- rock salt HfN (Fm-3m, no. 225), +2.4% isotropic strain within the (001) plane: DFT (PBEsol) (remark: without LO-TO splitting) highest phonon wavenumber at q = 0 (without LO–TO splitting) 531 cm⁻¹
- ordered Cd0.25Zn0.75O (P3m1, no. 156), [0001] axis strained uniaxially by +1.5%: DFT (PBEsol) (remark: without LO-TO splitting) highest phonon wavenumber at q = 0 (without LO–TO splitting) 560 cm⁻¹
- C11b TaNi2, at 5 GPa: DFT (PBEsol) (remark: doubtful: differences from other cells or methods may come from unequal k-meshes, smearings or other settings; without LO-TO splitting) highest phonon wavenumber at q = 0 (without LO–TO splitting) 263 cm⁻¹
- GaAl5N6 (P31m, no. 157), +2% isotropic strain within the (11-20) plane: DFT (PBE) (remark: without LO-TO splitting) highest phonon wavenumber at q = 0 (without LO–TO splitting) 685 cm⁻¹
- Fe2PtNi (Pmmm): SevenNet-0 (machine-learned potential) (remark: without LO-TO splitting) highest phonon wavenumber at q = 0 (without LO–TO splitting) 256 cm⁻¹
- MgCuO2 (Ama2): MACE-MPA-0 (machine-learned potential) (remark: without LO-TO splitting) highest phonon wavenumber at q = 0 (without LO–TO splitting) 559 cm⁻¹
- Ti5Nb3 (Pm, no. 6): SevenNet-0 (machine-learned potential) (remark: without LO-TO splitting) highest phonon wavenumber at q = 0 (without LO–TO splitting) 162 cm⁻¹
- SiTi (Fm-3m, no. 225), under biaxial strain of -1.5% in the (001) plane, other dimensions fixed: DFT-LDA (remark: without LO-TO splitting) highest phonon wavenumber at q = 0 (without LO–TO splitting) 447 cm⁻¹